According to r²SCAN, interstitial Ag in Al7BN8 (Cm) (an ordered alloy) (remark: this charge state isn't settled) has a net atomic charge of Ag from Bader analysis, defect charge state +4 of 0.34 e, a net atomic charge of Ag from Bader analysis, defect charge state +2 of 0.47 e, a net atomic charge of Ag from Bader analysis, defect charge state +1 of 0.22 e, a net atomic charge of Ag from Bader analysis, defect charge state 0 of 0.25 e and a net atomic charge of Ag from Bader analysis, defect charge state -1 of -0.16 e.